TiN(111), with a full layer of O in the places of the next N, and H on one O in three, reaction O-H* + HfCl4 → O-HfCl3* + HCl (first ligand exchange), 0.93 nm² supercell / RPBE//r2SCAN+rVV10 (remark: not checked against measurements) / precursor-state adsorption energy before reaction (negative = bound) 0.20 eV / overall reaction energy, from separated reactants to separated products 0.01 eV / energy change from separated reactants to products still adsorbed on the surface -0.02 eV / desorption energy of the gaseous product 0.03 eV
aqueous reaction HF + H6O5Si3 (SMILES O[Si]1(O)O[SiH2]O[SiH2]O1) → SiF(OH)2(OSiH2OSiH2OH), non-ionized species at 1 mol·L⁻¹ in pure water, solvent not modeled explicitly / ωB97M-V/C-PCM//B3LYP-D4 (remark: checked against only a few measurements) / reaction free energy at 25 °C -19.3 kJ/mol
gas-phase dissociative ionization e⁻ + BMe2Br → BMeBr⁺ + CH3 + 2 e⁻ / B2GP-PLYP-D3(BJ)//ωB97X-D3(BJ) (remark: not checked against measurements) / 0 K thermochemical threshold energy 10.96 eV
GeSi3 (P-4m2), interstitial Mo, an ordered alloy / r²SCAN / closest molybdenum–silicon distance, charge state 0 2.43 Å